Simulation summary

antipolar orthorhombic (Pbca) HfO2 with Ba on 3.12% of the cation sites and Mo on 3.12% of the cation sites, stress-free, one quasi-random Hf30BaMoO64 cell by r2SCAN (remark: not checked against measurements) -> computed electronic band gap (counting any defect levels) 1.64 eV
rutile SnO2 in P42/mnm, La on Sn's site, charge -1, no free-carrier scattering, 1e20 defects/cm³, averaged over directions by r2SCAN + T-matrix and Boltzmann transport (remark: this method missed its lab check on dopants that give free carriers; the defect's scattering is probably a little low) -> κ_lat at room temperature with the defect modeled as a pure force-constant perturbation 31.2 W/(m K)
Fd-3m Ge_(1−x)Zn_x with x = 1.56% (6.8×10²⁰ substitutional Zn atoms per cm³), non-SOC calculation, ordered array of neutral impurities, host at its undoped r2SCAN lattice constants, conduction band edge defined at L by TASK on r2SCAN geometries (remark: the same calculation in HSE06 missed its lab check) -> increase in the optical gap ΔEg,opt (undoped host, equal hole density in jellium) 0.967 eV, optical effective mass of the undoped host with the same number of holes in a jellium background 0.299 m₀, unscreened Drude plasma frequency of the pure host with equivalent jellium-compensated hole doping 2.51 eV
α-cristobalite SiO2(101) with 4.9 single silanols per nm², etch step (*O)3Si(OH) + HF(g) + NH3(g) → (*O)3SiF + H2O(g) + NH3(g) (HF replacing OH, with NH3 as the proton's relay), 1.63 nm² cell by ωB97M-V//r2SCAN+rVV10 with a CCSD(T) cluster correction (remark: r2SCAN+rVV10 missed its lab check on barriers; a higher saddle may lie on the way; other bonds change too; the saddle covers only a later part of the step) -> ΔE‡ relative to the adsorbed state 1.01 eV, overall barrier including desorption (largest rise from any state to a later one) 1.15 eV
single silver adatom on molybdenum (110) subjected to 1.5% in-plane biaxial compression by r2SCAN+rVV10 -> shortest adatom–Mo bond length at the saddle point of the hop with the lowest activation energy 2.70 Å, Δz from the clean surface's topmost atom, at the saddle point of the hop with the lowest activation energy 2.30 Å, Bader charge at the transition state of the lowest-barrier hop -0.20 e, absolute Hirshfeld spin moment of the adatom at the saddle point of the easiest hop 0.00 Bohr magnetons
clean Ir(111), C atom (in C7H9; bonded to 3 C, and to Ir of the surface) of the adsorbed product of the step Ru(EtCp)2 → Ru(EtCp)* + EtCp*, adsorption density 0.98 nm⁻² by r2SCAN on r2SCAN+rVV10 geometries (remark: the product may have lower forms) -> initial-state Bader charge of C (no core hole) -0.09 e, QTAIM charge of C in the presence of the core hole, including the hole's charge -1.09 e, increase in the adsorbate's Bader electron population with the core hole (an overestimate of the charge transfer) 0.94
clean HfN(100) surface after uptake of 19.6 F atoms/nm², lateral cell area of 0.81 nm² by r2SCAN+rVV10 (remark: a rebuilt layer, which a real surface needn't reach; the slab may be too thin) -> initial mean Bader charge of surface Hf later bonded to 1 added F 2.02 e, final-state mean Bader charge of surface hafnium bonded to 1 added F 2.33 e, average initial length of the Hf–N back bonds left unbroken by the modification, for surface Hf atoms that bond to 1 added F 2.248 Å, ⟨d(Hf–N)⟩ of the intact back bonds after modification for surface Hf bonded to 1 of the added F atoms 2.249 Å
near-interface Si vacancy in Si4O5N2/Si(001), depth 3.4 Å in Si (interface 1), site coordinated by 4 Si by r2SCAN (remark: one site in one model; a nearby site is lower; a lower state of another sort isn't counted; not converged with the cell's size; a broken-symmetry spin state; the same calculation in HSE06 missed its lab check) -> effective correlation energy U for defect charge q = -1 0.29 eV
clean Cu(100), C atom (in C6H18N3Ti; bonded to 3 H and N; one of 6 alike) of the adsorbed product of the step Ti(NMe2)4 → Ti(NMe2)3* + NMe2*, adsorption density 0.99 nm⁻² by r2SCAN on r2SCAN+rVV10 geometries (remark: the product may have lower forms; the hole is probably overscreened in this small cell; a charge-transfer final state, so the main line may lie higher) -> QTAIM charge of C in the presence of the core hole, including the hole's charge -0.75 e, increase in the adsorbate's Bader electron population with the core hole (an overestimate of the charge transfer) 0.69
pristine α-Al2O3(0001), ordered monolayer of the carboxylic acid C12H22O2 (R-COOH → RCOO* + H*, R = undec-10-enyl, H* on a surface anion), 3.41 molecules/nm², 2 per cell by optB88-vdW on rev-vdW-DF2 geometries (remark: this kind of calculation missed its lab check; such changes were mostly too negative) -> WF shift vs. uncoated substrate (flat-band vacuum-level step) -0.63 eV
amorphous In-Ga oxide (In:Ga = 1:1), H atom (neighbours In at 1.78 Å (which has 4 O); nearest O at 2.85 and 2.88 Å) at an O vacancy holding one H (charge -1; as H on metal; the missing O was bonded to 2 In and 2 Ga; nearest metals Ga at 2.3 Å, In at 2.3 Å, Ga at 2.5 Å, In at 2.7 Å and Ga at 2.8 Å) by HSE06 on r2SCAN geometries (remark: such values missed their lab check, which had only other elements; a learned potential made the glass; it may ionize in a larger cell; metals trap two of the electrons, and in HSE06 such forms are almost never as stable as charge +1) -> ²H C_Q 0.055 MHz, asymmetry parameter η of the electric field gradient tensor 0.07
bare monoclinic HfO2(001), surface Hf atom (bonded to 5 O, and to O of the adsorbate; 1.1 Å below the adsorbate-free surface's top heavy atom; one of 2 alike) beside intact adsorbed RuO4, coverage 0.95 per nm² by r2SCAN on r2SCAN+rVV10 geometries (remark: the surface is metastable, as it has a lower form; a bond of the surface opens) -> initial-state Bader charge of Hf (no core hole) 2.60 e, QTAIM charge of Hf in the presence of the core hole, including the hole's charge 2.75 e, range of initial-state Hf 4f7/2 core-level shifts among like atoms (max − min) 0.22 eV
amorphous Si3N4 with 4.3 NH2 and 4.3 NH per nm², etch step (*N)SiF3 + H2O(g) → *NH + SiF3(OH)(g) (H2O breaking the last Si-N back bond; once the site has reacted with 2 HF), at the Si that starts bonded to F at 1.58, F at 1.58, F at 1.58 and N at 1.67 Å, whose 1.67 Å bond breaks, 1.16 nm² cell by HSE06-D3(BJ)//r2SCAN+rVV10 (remark: not checked against measurements; its edge-sharing tetrahedra may be unusually reactive; one patch of a glass that a learned potential made; one site of one small amorphous model; the surface is metastable, as it has a lower form) -> reaction energy from separated reactants to separated products 0.34 eV, energy of the adsorbed products relative to the separated reactants -0.68 eV, energy required to desorb the volatile reaction product 1.03 eV
cubic SrTiO3 (Pm-3m) with Cl on 1.23% of the O sites (6.2×10²⁰ cm⁻³), periodic array of neutral dopants, at the undoped r2SCAN lattice, no spin-orbit coupling by r2SCAN (remark: not checked against measurements; forms that distort the whole host were lower) -> rigid-band EF − E_CBM of the pure host at equal electron concentration 0.112 eV, rigid-band DOS at EF of the host at the same n-type carrier concentration 9.3e+21 per eV per cm³
OH⁻-induced splitting of Ga(OH)F(H2O)-NHGa(OH)2(H2O) (GaN model cluster) at its Ga–N bond under aqueous conditions, 3 additional explicit water molecules, 1 M etchant, hydrolysis by ωB97M-V/C-PCM//B3LYP-D4 (remark: this method missed its lab check; the metal has fewer neighbors than in many solids, so may react far more easily than its film; the metal may hold too few waters; ωB97M-V's barriers on metals are below measured ones; forms with a further bridge, which can be much lower, were left out) -> maximum Gibbs energy rise from the reactants or any minimum to a later transition state at 25 °C 43.3 kJ mol⁻¹, per-bond log10 TST rate (rate in s⁻¹) for 1 M etchant at T = 25 °C 5.2
extra Ir atom in ordinary-density amorphous SiO2 built by bond switching, charge state +2, averaged over the lowest-energy site in each cell by r2SCAN (remark: this method missed its lab check; the glass is a bond-switching model) -> minimum interatomic distance to Ir 2.06 Å
gas-phase reaction ZrCl3(NH2) → ZrCl2(NH2) + Cl by a collision-limit estimate on PBE0-D3(BJ) (remark: not checked against measurements) -> log10 of an upper bound on the high-pressure rate constant in s⁻¹ at 400 °C -20.6
otherwise H-covered Si(110), band of the Si-H stretch of SiH bonded to three Si (one mode per cell) beside the reacting site before the step SbH3(g) → SbH2* + H* (at two bonded surface atoms (bare Si and bare Si)), 1.3 nm² cell by r2SCAN+rVV10 -> average bond length for the stretching mode 1.493 Å, bond-parallel Cartesian force constant k∥ between the two bonded atoms 16.0 eV/Å²
the reaction cyclo[C(CH2CH3)CH2CH2CHCH]* → EtCpH* + H* on Al-terminated NiAl(100), EtCpH: 1-ethylcyclopentadiene by harmonic transition-state theory on RPBE//rev-vdW-DF2 (remark: the barrier may be too low, as DFT didn't follow the whole path) -> log10(k1/s⁻¹), forward step, T = 200 °C 4.9, log10(k1/s⁻¹), forward step, T = 300 °C 6.4, log10(k1/s⁻¹), forward step, T = 400 °C 7.5, log₁₀(k_−1/s⁻¹), reverse step, per site with θ = 1 for each reacting adsorbate, T = 300 °C 1.8
free-standing (100) slab of tetragonal (P42/nmc) Hf0.5Zr0.5O2 with 8 cation layers, orientation given in the axes of a 3.6 × 3.6 × 5.2 Å cell, Hf planes alternating with Zr planes, 1 HF per surface, in-plane cell area 37 Å² by r2SCAN on r2SCAN+rVV10 geometries (remark: not checked against measurements; the bare film is only metastable; it may have no barrier to the lower form; only metastable) -> E_ads per HF on the clean slab (negative if exothermic) -2.811 eV
a single Cu adatom at an A step (with a square microfacet) of Zr(0001) by transition-state theory on PBEsol (remark: the same calculation in r2SCAN+rVV10 missed its lab check on barriers) -> k_terrace per path for hopping (T = 25 °C) 4.6e+10 s⁻¹
amorphous In-Ga-Zn oxide (In:Ga:Zn = 1:3:6), Ga atom (bonded to 4 O; 3.61 Å from the defect) at an O vacancy with one H 3.7 Å away (charge -1; as H on metal; the missing O was bonded to 1 Ga and 3 Zn; the metals nearest to the vacant site are Ga at 1.3 Å, Ga at 1.7 Å, Zn at 2.3 Å, Zn at 3.3 Å and Zn at 3.4 Å) by r2SCAN (remark: such values missed their lab check; a learned potential made the glass; metals trap two of the electrons, and in HSE06 such forms are almost never as stable as charge +1) -> C_Q(⁷¹Ga) 12.5 MHz, asymmetry parameter η of the electric field gradient tensor 0.62
the gas-phase protolysis RuCl2(CO)3 + N2H4 → Ru(NH2NH)Cl(CO)3 + HCl by transition-state theory with Eckart tunneling on ωB97M-V//ωB97X-D3(BJ) (remark: this method missed its lab check on rates; overstated, as the saddle lies below the reactants; the pair may be trapped as a complex) -> log10 P_rxn (per collision, T = 100 °C, high-pressure limit) -1.4, log10 P_rxn (per collision, T = 200 °C, high-pressure limit) -2.2, log10 P_rxn (per collision, T = 300 °C, high-pressure limit) -2.8, log10 P_rxn (per collision, T = 400 °C, high-pressure limit) -3.2
clean Re(0001), ordered monolayer of the amine C6H7N (R-NH2 → RNH2*, R = phenyl), 4.36 molecules/nm², 2 per cell by BEEF-vdW on rev-vdW-DF2 geometries (remark: this kind of calculation missed its lab check; such changes were mostly too negative; not every molecule is bonded to the surface) -> WF shift vs. uncoated substrate -1.72 eV